Computed values

compound & space group & case & functional & result \\
\hline
barium silicide & - & film, in (010) orientation,, about 8 Å thick, with Ca for the outermost Ba & HSE06 & electronic density of states near the Fermi level (within about 0.2 eV) 0.270 states/eV per atom \\
I5 La2 & P2$_1$/m & - & optB88-vdW & electronic density of states near the Fermi level (within about 0.4 eV) 0.760 states/eV per atom \\
Ba1 O3 Zn2 & Immm & - & GAM & bulk elastic modulus 101 GPa \\
As1 S4 Y1 & P$\bar{1}$ & two-dimensional structure, 1 layer & PET-OMAD-S+D3(BJ) (machine-learned potential) & cleavage energy E$_{cl}$ 0.46 J m-2 \\